DFT results

Al8AuCo2CuMn4 (space group No. 69) | DFT (PBE) (remark: doubtful: it includes the strain energy of another functional's geometry) | energy of mixing ΔE_mix (reference states: Mn2CoAuAl4 and Mn2CoCuAl4, both in space group Pmmm) -1.332 meV atom⁻¹